Computed values

When AlB3N3As in R3m is calculated with MACE-MPA-0 (machine-learned potential) (remark: without LO-TO splitting), the highest phonon wavenumber at q = 0 (without LO–TO splitting) is 1090 cm^-1.
We ran DFT-PBEsol on BaSrCdF6 in Imm2 (remark: without LO-TO splitting) and found that its highest phonon wavenumber at q = 0 (without LO–TO splitting) is 350 cm^-1.
We ran DFT-HSE06 on KAgO in P4/nmm (remark: without LO-TO splitting) and found that its highest phonon wavenumber at q = 0 (without LO–TO splitting) is 333 cm^-1.
When MgHfIrRh in F-43m is calculated with DFT-PBEsol (remark: without LO-TO splitting), the highest phonon wavenumber at q = 0 (without LO–TO splitting) is 306 cm^-1.
We ran DFT-HSE06 on CdRu2Al3 in P4/mmm (remark: without LO-TO splitting) and found that its highest phonon wavenumber at q = 0 (without LO–TO splitting) is 429 cm^-1.
We ran rev-vdW-DF2 on LiScCuAl in F-43m (on the lattice of LiScAuAl) (remark: without LO-TO splitting) and found that its highest phonon wavenumber at q = 0 (without LO–TO splitting) is 375 cm^-1.
When ordered In0.6Al0.4P0.2As0.8 in R3m is calculated with DFT-r2SCAN (remark: without LO-TO splitting), the highest phonon wavenumber at q = 0 (without LO–TO splitting) is 371 cm^-1.
When Ta2GaC MAX phase in P63/mmc (biaxially strained by -2.4% in the (0001) plane) is calculated with SevenNet-l3i5 (machine-learned potential) (remark: without LO-TO splitting), the highest phonon wavenumber at q = 0 (without LO–TO splitting) is 639 cm^-1.
We ran DFT-PBEsol on Ca2RhCuGa in Imm2 (remark: without LO-TO splitting) and found that its highest phonon wavenumber at q = 0 (without LO–TO splitting) is 234 cm^-1.
When PbGeTeO6 in P312 is calculated with DFT-PBEsol (remark: without LO-TO splitting), the highest phonon wavenumber at q = 0 (without LO–TO splitting) is 673 cm^-1.
When TiWCrC3 in P3m1 is calculated with SevenNet-l3i5 (machine-learned potential) (remark: without LO-TO splitting), the highest phonon wavenumber at q = 0 (without LO–TO splitting) is 743 cm^-1.
We ran BLYP+D3(BJ) on SrO4Br2 in Ccce (remark: without LO-TO splitting) and found that its highest phonon wavenumber at q = 0 (without LO–TO splitting) is 693 cm^-1.